With DFT-PBEsol, we obtain for Na2MgZnAs2 (space group P-4m2) a heat of formation of -0.52 eV per atom. Calculations on orthorhombic ordered Zr₀.₂₅Ti₀.₇₅N (space group No. 47) with MS-PBEl (remark: doubtful: it includes the strain energy of another functional's geometry) yield a heat of formation of -1.63 eV per atom.